r2SCAN meta-GGA gives WIr2 (Cmcm) a mass density of 21.50 g cm⁻³, a decomposition energy ΔE_d (compound minus competing phases) of 60 meV/atom, a cohesion energy of 7.71 eV per atom and a DOS(E_F) of 0.54 per eV per atom.

r2SCAN meta-GGA gives Ca2SnTe3 (I4/mmm) a mass density of 4.93 g cm⁻³, a decomposition energy ΔE_d (compound minus competing phases) of 15 meV/atom and a cohesion energy of 3.73 eV per atom.

r2SCAN+D4 predicts that SbSeBr (P3̄m1, #164) has a mass density of 5.13 g cm⁻³ and a decomposition energy ΔE_d (compound minus competing phases) of 45 meV/atom. Experiment gives SbSeBr (Pnma) a density of 5.57 g/cm³ (298 K, X-ray).

r2SCAN meta-GGA predicts that intermetallic MnFeOsIr₂ (I4mm, #107) has a mass density of 16.83 g cm⁻³, a decomposition energy ΔE_d (compound minus competing phases) of 117 meV/atom, a cohesion energy of 6.20 eV per atom and a DOS(E_F) of 0.72 per eV per atom.

r2SCAN meta-GGA gives CaCdTe₂O₈ (P2/c, #13) a mass density of 5.49 g cm⁻³, a decomposition energy ΔE_d (compound minus competing phases) of 2 meV/atom and a cohesion energy of 4.11 eV per atom.

r2SCAN meta-GGA gives intermetallic Mn₂CoSn₃ (Cmmm, #65) a mass density of 7.54 g cm⁻³, a decomposition energy ΔE_d (compound minus competing phases) of 78 meV/atom, a cohesion energy of 3.53 eV per atom and a DOS(E_F) of 0.61 per eV per atom.

r2SCAN meta-GGA gives NaLiSr₄Co₁₆Al₁₂Si₄ (P4/mmm, #123) a mass density of 4.85 g cm⁻³, a decomposition energy ΔE_d (compound minus competing phases) of 31 meV/atom, a cohesion energy of 4.32 eV per atom and a DOS(E_F) of 0.29 per eV per atom.

r2SCAN+rVV10 predicts that Bi2Mg3O6(OH)4 (Cm) has a mass density of 5.31 g cm⁻³, a decomposition energy ΔE_d (compound minus competing phases) of 68 meV/atom and a cohesion energy of 4.18 eV per atom.